First-principles data

formula, system, functional, remark, 0 K thermochemical threshold energy [eV]
the gas-phase dissociative electron attachment e⁻ + InBr3(NCMe) → InBr3⁻ + MeCN, NCMe: acetonitrile, CCSD(T)//ωB97X-D3(BJ), not checked against measurements, -1.56
gas-phase dissociative electron attachment e⁻ + PtF(acac) → Pt(acac) + F⁻, acac: acetylacetonato, PBE0-D3(BJ)//ωB97X-D3(BJ), not checked against measurements, 1.19
reaction VCl3(NiPr2)(g) + e⁻ → VCl2(NiPr2)⁻(g) + Cl(g), -, ωB97M-V//ωB97X-D3(BJ), not checked against measurements, 1.28
the gas-phase ion-pair formation e⁻ + GeCl(NMe2)2 → GeCl(NMe2)⁻ + NMe2⁺ (rearranged) + e⁻, -, PBE0-D3(BJ)//ωB97X-D3(BJ), not checked against measurements, 6.23